DFT results

amorphous InGaZnO_x (In/Ga/Zn molar ratio 3/2/1), O atom (bonded to 2 In, 1 Ga and 1 Zn; 3.79 Å from the defect) at an O vacancy with one H 2.0 Å away (charge -1; as H on metal; the missing O was bonded to 3 In and 1 Ga; the metals nearest to the vacant site are Ga at 1.8 Å, In at 1.8 Å, In at 2.2 Å, In at 2.4 Å and Ga at 3.8 Å) by LAK on r²SCAN geometries (remark: such values missed their lab check; a learned potential made the glass; it may ionize in a larger cell; metals trap two of the electrons, and in HSE06 such forms are almost never as stable as charge +1) -> oxygen-17 quadrupolar coupling C_Q -2.67 MHz
amorphous InGaZnO_x (In/Ga/Zn molar ratio 2/1/3), O atom (bonded to 2 In and 1 Zn; 3.24 Å from the defect) at interstitial H (charge -1; as H on metal; nearest metals Zn at 1.7 Å, In at 1.8 Å, Zn at 2.7 Å, Zn at 2.8 Å and Zn at 3.0 Å) by r²SCAN (remark: such values missed their lab check; a learned potential made the glass; usually not the lowest form at this charge; includes a lasting rearrangement of the glass) -> oxygen-17 quadrupolar coupling C_Q 4.54 MHz, η (EFG) 0.49
amorphous gallium zinc oxide with an atomic Ga:Zn ratio of 5:1, O atom (bonded to 3 Ga at 1.83 to 1.92 Å) (the 3rd highest in coupling of 3 such), defect-free, quenched sample 6 by r²SCAN with semicore states (remark: such values missed their lab check; a learned potential made the glass) -> oxygen-17 quadrupolar coupling C_Q 4.40 MHz
amorphous InGaZnO_x (In/Ga/Zn molar ratio 1/4/1), O atom (bonded to 3 Ga at 1.86 to 1.96 Å), defect-free, quenched sample 7 by LAK on r²SCAN geometries (remark: such values missed their lab check; a learned potential made the glass) -> oxygen-17 quadrupolar coupling C_Q 6.24 MHz
amorphous indium gallium oxide with an atomic In:Ga ratio of 1:2, O atom (bonded to 3 Ga; 2.18 Å from the defect) at an O vacancy holding two H (charge +2; as one H on metal and a hydroxyl; the missing O was bonded to 3 Ga; nearest metals Ga at 1.8 Å, Ga at 2.3 Å, Ga at 2.7 Å, Ga at 3.0 Å and Ga at 3.0 Å) by HSE06 on r²SCAN geometries (remark: such values missed their lab check; a learned potential made the glass) -> oxygen-17 quadrupolar coupling C_Q 4.47 MHz
amorphous In-Ga oxide (In:Ga = 1:5), O atom (bonded to 1 In and 2 Ga at 1.88 to 2.17 Å), defect-free, quenched sample 8 by LAK on r²SCAN geometries (remark: such values missed their lab check; a learned potential made the glass; the sign means little, as η is near 1) -> oxygen-17 quadrupolar coupling C_Q -2.80 MHz
amorphous In-Ga oxide (In:Ga = 2:1), O atom (bonded to 3 In and 1 Ga; 2.61 Å from the defect) at an O vacancy holding one H (charge -1; as H on metal; the missing O was bonded to 1 In and 2 Ga; nearest metals Ga at 1.7 Å, Ga at 1.9 Å, In at 1.9 Å, In at 3.2 Å and In at 3.3 Å) by HSE06 on r²SCAN geometries (remark: such values missed their lab check; a learned potential made the glass; it may ionize in a larger cell; metals trap two of the electrons, and in HSE06 such forms are almost never as stable as charge +1) -> oxygen-17 quadrupolar coupling C_Q -3.26 MHz
amorphous indium zinc oxide with an atomic In:Zn ratio of 2:1, O atom (bonded to 1 In and 3 Zn at 2.00 to 2.18 Å), defect-free, quenched sample 8 by LAK on r²SCAN geometries (remark: such values missed their lab check; a learned potential made the glass) -> oxygen-17 quadrupolar coupling C_Q 2.46 MHz
amorphous Ga-Zn oxide (Ga:Zn = 2:1), O atom (of a hydroxyl; neighbours Ga at 1.89 Å (which has 4 O), Ga at 2.14 Å (5 O); H at 0.979 Å; 0.98 Å from the defect) at interstitial H (charge +1; as a hydroxyl; nearest metals Ga at 2.3 Å, Ga at 2.6 Å, Ga at 2.7 Å, Ga at 3.1 Å and Ga at 3.3 Å) by HSE06 on r²SCAN geometries (remark: such values missed their lab check; a learned potential made the glass; includes a lasting rearrangement of the glass; the sign means little, as η is near 1) -> oxygen-17 quadrupolar coupling C_Q 6.33 MHz, η (EFG) 0.84
amorphous indium zinc oxide with an atomic In:Zn ratio of 1:1, O atom (bonded to 3 In and 1 Zn; 2.71 Å from the defect) at an O vacancy holding two H (charge +2; as one H on metal and a hydroxyl; the missing O was bonded to 3 In; nearest metals In at 1.9 Å, In at 2.3 Å, In at 2.7 Å, Zn at 3.3 Å and Zn at 3.4 Å) by r²SCAN (remark: such values missed their lab check; a learned potential made the glass; includes a lasting rearrangement of the glass) -> oxygen-17 quadrupolar coupling C_Q -2.19 MHz, η (EFG) 0.32
amorphous gallium zinc oxide with an atomic Ga:Zn ratio of 1:1, O atom (bonded to 2 Ga and 1 Zn at 1.87 to 1.97 Å), defect-free, quenched sample 5 by r²SCAN with semicore states (remark: such values missed their lab check; a learned potential made the glass) -> oxygen-17 quadrupolar coupling C_Q 5.33 MHz
amorphous gallium zinc oxide with an atomic Ga:Zn ratio of 1:5, O atom (bonded to 1 Ga and 2 Zn; to 1 Ga and 3 Zn without the defect; 2.61 Å from the defect) at an O vacancy holding one H (charge -1; as H on metal; the missing O was bonded to 1 Ga and 3 Zn; nearest metals Zn at 1.6 Å, Zn at 2.2 Å, Zn at 2.2 Å, Ga at 2.3 Å and Zn at 3.3 Å) by LAK on r²SCAN geometries (remark: such values missed their lab check; a learned potential made the glass; it may ionize in a larger cell; metals trap two of the electrons, and in HSE06 such forms are almost never as stable as charge +1) -> oxygen-17 quadrupolar coupling C_Q 5.40 MHz
amorphous indium zinc oxide with an atomic In:Zn ratio of 1:2, O atom (bonded to 2 In and 1 Zn; 3.36 Å from the defect) at an O vacancy holding two H (charge 0; as two H on metals; the missing O was bonded to 1 In and 3 Zn; nearest metals Zn at 1.8 Å, In at 1.8 Å, Zn at 2.2 Å, Zn at 2.7 Å and In at 3.2 Å) by r²SCAN (remark: such values missed their lab check; a learned potential made the glass) -> oxygen-17 quadrupolar coupling C_Q 4.92 MHz, η (EFG) 0.40
amorphous InGaZnO_x (In/Ga/Zn molar ratio 2/3/1), O atom (bonded to 3 Ga; 2.49 Å from the defect) at interstitial H (charge -1; as H on metal; nearest metals Ga at 1.7 Å, In at 2.2 Å, Ga at 2.8 Å, Zn at 2.9 Å and In at 3.0 Å) by LAK on r²SCAN geometries (remark: such values missed their lab check; a learned potential made the glass; usually not the lowest form at this charge; includes a lasting rearrangement of the glass) -> oxygen-17 quadrupolar coupling C_Q 4.82 MHz